Computed values

Q: What does LAK on r2SCAN geometries give for an O atom (bonded to 3 Ga at 1.85 to 2.10 Å) in amorphous In-Ga oxide (In:Ga = 1:2) (defect-free, quenched sample 7) (remark: such values missed their lab check; a learned potential made the glass)?
A: The C_Q(¹⁷O) is 4.41 MHz.

Task: estimate the HSE06 on r2SCAN geometries result for an O atom (bonded to 1 Ga and 3 Zn; 2.70 Å from the defect) at an O vacancy holding one H (charge +1; as H on metal; the missing O was bonded to 1 Ga and 2 Zn; nearest metals Ga at 1.7 Å, Zn at 1.9 Å, Zn at 2.1 Å, Ga at 3.2 Å and Zn at 3.2 Å) in Ga-Zn-O in the amorphous phase (Ga:Zn at. ratio 1:5) (remark: such values missed their lab check; a learned potential made the glass).
Answer: C_Q(¹⁷O) 3.81 MHz

Q: What does r2SCAN with semicore states give for an O atom (bonded to 4 Ga at 1.82 to 2.24 Å) in amorphous Ga-Zn oxide (Ga:Zn = 2:1) (defect-free, quenched sample 5) (remark: such values missed their lab check; a learned potential made the glass)?
A: The C_Q(¹⁷O) is 3.17 MHz.

Q: What does HSE06 on r2SCAN geometries give for an O atom (bonded to 3 In and 2 Ga; 2.93 Å from the defect) at interstitial H (charge +1; as a hydroxyl; nearest metals Ga at 2.6 Å, In at 2.7 Å, In at 2.8 Å, In at 2.8 Å and Ga at 3.1 Å) in In-Ga-O in the amorphous phase (In:Ga at. ratio 2:1) (remark: such values missed their lab check; a learned potential made the glass)?
A: The C_Q(¹⁷O) is -2.32 MHz.

Q: What does r2SCAN give for an O atom (neighbours Ga at 1.75 Å (which has 4 O), Ga at 1.82 Å (3 O); 2.9 Å from the defect) at an O vacancy holding one H (charge -1; as H on metal; the missing O was bonded to 3 Ga; nearest metals Ga at 1.9 Å, Ga at 1.9 Å, Ga at 2.0 Å, Ga at 2.6 Å and Ga at 3.2 Å) in amorphous Ga2O3 (remark: such values missed their lab check; a learned potential made the glass; metals trap two of the electrons; the sign means little, as η is near 1)?
A: The C_Q(¹⁷O) is -5.05 MHz and the EFG asymmetry parameter η is 0.97.

Q: What does HSE06 on r2SCAN geometries give for an O atom (neighbours Ga at 1.86 Å (which has 5 O), Zn at 2.03 Å (5 O), In at 2.10 Å (6 O); 2.85 Å from the defect) at interstitial H (charge -1; as H on metal; nearest metals Zn at 1.7 Å, Zn at 2.0 Å, In at 2.4 Å, In at 2.8 Å and Ga at 3.6 Å) in a-InGaZnO (In:Ga:Zn = 2:3:1) (remark: such values missed their lab check; a learned potential made the glass; usually not the lowest form at this charge; includes a lasting rearrangement of the glass)?
A: The C_Q(¹⁷O) is 4.73 MHz and the EFG asymmetry parameter η is 0.35.

Q: What does LAK on r2SCAN geometries give for an O atom (bonded to 1 In and 2 Ga at 1.83 to 2.10 Å) in amorphous In-Ga oxide (In:Ga = 1:5) (defect-free, quenched sample 3) (remark: such values missed their lab check; a learned potential made the glass)?
A: The C_Q(¹⁷O) is 5.07 MHz.

Q: What does r2SCAN give for an O atom (neighbours Zn at 1.97 Å (which has 4 O), In at 2.23 Å (5 O), In at 2.27 Å (5 O), In at 2.33 Å (6 O); 2.8 Å from the defect) at interstitial H (charge -1; as H on metal; nearest metals In at 1.7 Å, In at 1.8 Å, In at 2.7 Å, Zn at 3.4 Å and Zn at 3.6 Å) in In-Zn-O in the amorphous phase (In:Zn at. ratio 5:1) (remark: such values missed their lab check; a learned potential made the glass; usually not the lowest form at this charge; the sign means little, as η is near 1)?
A: The C_Q(¹⁷O) is 1.53 MHz and the EFG asymmetry parameter η is 0.92.

Q: What does r2SCAN give for an O atom (bonded to 2 In and 1 Ga; 3.62 Å from the defect) at an O vacancy holding one H (charge -1; as H on metal; the missing O was bonded to 2 In and 1 Ga; nearest metals Ga at 1.5 Å, In at 1.8 Å, In at 2.3 Å, Ga at 3.0 Å and Ga at 3.3 Å) in In-Ga-O in the amorphous phase (In:Ga at. ratio 1:1) (remark: such values missed their lab check; a learned potential made the glass; it may ionize in a larger cell; metals trap two of the electrons, and in HSE06 such forms are almost never as stable as charge +1)?
A: The C_Q(¹⁷O) is 4.03 MHz and the EFG asymmetry parameter η is 0.57.

Task: estimate the LAK on r2SCAN geometries result for an O atom (bonded to 4 In; 2.84 Å from the defect) at an O vacancy (charge +2; the missing O was bonded to 3 In and 1 Ga; nearest metals Ga at 2.0 Å, In at 2.3 Å, In at 2.4 Å, In at 2.9 Å and In at 3.5 Å) in amorphous In-Ga-Zn oxide (In:Ga:Zn = 10:1:1) (remark: such values missed their lab check; a learned potential made the glass; includes a lasting rearrangement of the glass).
Answer: C_Q(¹⁷O) 1.67 MHz

Q: What does LAK on r2SCAN geometries give for an O atom (bonded to 1 Ga and 2 Zn; 3.35 Å from the defect) at an O vacancy holding one H (charge +1; as H on metal; the missing O was bonded to 4 Zn; nearest metals Zn at 1.7 Å, Zn at 2.0 Å, Zn at 2.2 Å, Zn at 2.7 Å and Zn at 3.2 Å) in Ga-Zn-O in the amorphous phase (Ga:Zn at. ratio 1:2) (remark: such values missed their lab check; a learned potential made the glass)?
A: The C_Q(¹⁷O) is 4.91 MHz.

Task: estimate the HSE06 on r2SCAN geometries result for an O atom (neighbours Zn at 2.06 Å (which has 4 O), In at 2.12 Å (5 O), In at 2.16 Å (5 O), In at 2.52 Å (6 O); 1.9 Å from the defect) at an O vacancy (charge +2; the missing O was bonded to 3 In; nearest metals In at 1.9 Å, In at 2.2 Å, In at 2.5 Å, In at 3.0 Å and In at 3.2 Å) in In-Zn-O in the amorphous phase (In:Zn at. ratio 2:1) (remark: such values missed their lab check; a learned potential made the glass).
Answer: C_Q(¹⁷O) -2.32 MHz and EFG asymmetry parameter η 0.43

Q: What does LAK on r2SCAN geometries give for an O atom (bonded to 3 Ga; 3.21 Å from the defect) at interstitial H (charge +1; as a hydroxyl; nearest metals Ga at 2.3 Å, Zn at 2.3 Å, Ga at 2.7 Å, Ga at 3.0 Å and Ga at 3.6 Å) in Ga-Zn-O in the amorphous phase (Ga:Zn at. ratio 5:1) (remark: such values missed their lab check; a learned potential made the glass)?
A: The C_Q(¹⁷O) is 6.01 MHz.

Task: estimate the r2SCAN result for an O atom (bonded to 1 In and 2 Ga; 2.77 Å from the defect) at an O vacancy (charge 0; the missing O was bonded to 2 In and 1 Ga; nearest metals In at 1.7 Å, In at 1.9 Å, Ga at 2.6 Å, Ga at 3.1 Å and Ga at 3.4 Å) in amorphous In-Ga-Zn oxide (In:Ga:Zn = 3:2:1) (remark: such values missed their lab check; a learned potential made the glass).
Answer: C_Q(¹⁷O) 5.89 MHz and EFG asymmetry parameter η 0.50

Task: estimate the LAK on r2SCAN geometries result for an O atom (bonded to 2 Ga and 1 Zn; to 2 Ga and 2 Zn without the defect; 3.40 Å from the defect) at interstitial H (charge -1; as H on metal; nearest metals Zn at 1.6 Å, Zn at 2.2 Å, Zn at 2.4 Å, Zn at 2.8 Å and Ga at 2.8 Å) in Ga-Zn-O in the amorphous phase (Ga:Zn at. ratio 1:1) (remark: such values missed their lab check; a learned potential made the glass; usually not the lowest form at this charge; includes a lasting rearrangement of the glass).
Answer: C_Q(¹⁷O) 4.09 MHz

Q: What does r2SCAN give for an O atom (bonded to 2 In and 1 Ga; 2.65 Å from the defect) at an O vacancy holding two H (charge +2; as one H on metal and a hydroxyl; the missing O was bonded to 3 Ga; nearest metals Ga at 1.5 Å, Zn at 2.9 Å, Ga at 3.0 Å, Ga at 3.0 Å and Ga at 3.0 Å) in a-InGaZnO (In:Ga:Zn = 1:4:1) (remark: such values missed their lab check; a learned potential made the glass; includes a lasting rearrangement of the glass)?
A: The C_Q(¹⁷O) is 5.18 MHz and the EFG asymmetry parameter η is 0.21.

Q: What does HSE06 on r2SCAN geometries give for an O atom (bonded to 1 In and 2 Zn; to 2 In and 2 Zn without the defect; 3.38 Å from the defect) at interstitial H (charge -1; as a hydroxyl; nearest metals Zn at 2.3 Å, In at 2.4 Å, Zn at 2.5 Å, Zn at 2.6 Å and In at 3.1 Å) in amorphous In-Zn oxide (In:Zn = 1:2) (remark: such values missed their lab check; a learned potential made the glass; it may ionize in a larger cell; metals trap two of the electrons, and in HSE06 such forms are almost never as stable as charge +1; includes a lasting rearrangement of the glass)?
A: The C_Q(¹⁷O) is 5.33 MHz.

Task: estimate the r2SCAN result for an O atom (bonded to 1 In and 3 Zn; 2.83 Å from the defect) at an O vacancy with one H 2.5 Å away (charge -1; as H on metal; the missing O was bonded to 2 In and 2 Zn; the metals nearest to the vacant site are In at 1.6 Å, In at 1.9 Å, In at 2.5 Å, Zn at 2.5 Å and Zn at 2.8 Å) in a-InGaZnO (In:Ga:Zn = 5:1:6) (remark: such values missed their lab check; a learned potential made the glass; it may ionize in a larger cell; metals trap two of the electrons, and in HSE06 such forms are almost never as stable as charge +1; includes a lasting rearrangement of the glass).
Answer: C_Q(¹⁷O) 1.50 MHz and EFG asymmetry parameter η 0.72